Simulation summary

[r2SCAN+rVV10] Au adatom on Mg(0001): closest Mg separation at the diffusion saddle point (lowest-barrier hop) = 2.53 Å, transition-state height above the clean surface's topmost atom, for the lowest-barrier hop = 1.55 Å, adatom local spin magnetic moment, magnitude, by Hirshfeld analysis at the saddle of the minimum-barrier hop = 0.00 μ_B